{"formula": "MgAl₃", "sg": "Cmmm", "case": "+3% biaxial strain in the (001) plane, other dimensions held", "xc": "PBEsol", "electronic DOS in a window of about ±0.2 eV centered on the Fermi energy [states/eV per atom]": 0.421, "mean in-plane normal stress in the tension-positive convention [GPa]": 4.009}
{"formula": "Al₃PAs₂", "sg": "Imm2", "xc": "LDA", "incompressibility [GPa]": 79}
{"formula": "ZnMn2O4", "sg": "Imma", "case": "+0.5% biaxial strain in the (001) plane", "xc": "LDA", "largest local magnetic moment (spin contribution) [μB]": 4.482}
{"formula": "Fe₆SnAs", "sg": "P6̄m2", "xc": "PBE", "electronic DOS in a window of about ±0.2 eV centered on the Fermi energy [states/eV per atom]": 0.604, "spin polarization near E_F [%]": -11.26, "largest local magnetic moment (spin contribution) [μB]": 2.425}
{"formula": "Ga2SeS", "sg": "P3m1", "xc": "r²SCAN+D3(BJ)", "volume [Å^3/atom]": 23.0}
{"formula": "GeSi₄C₇", "sg": "P6̄", "xc": "revPBE+D3(BJ)", "remark": "doubtful: it includes the strain energy of another functional's geometry", "formation energy [eV per atom]": 0.41}
{"formula": "Mo3WTe8", "sg": "Imm2", "xc": "r²SCAN+rVV10", "unit cell dimension a [Å]": 3.546, "lattice parameter b [Å]": 28.42, "lattice constant c [Å]": 6.143, "crystal density [g/cc]": 8.006, "mean nearest-neighbour (NN) spacing [Å]": 2.724}
{"formula": "Ta2HfNbCo6Ge2", "sg": "P3m1", "xc": "PBEsol", "electronic DOS in a window of about ±0.4 eV centered on the Fermi energy [states/eV per atom]": 1.113}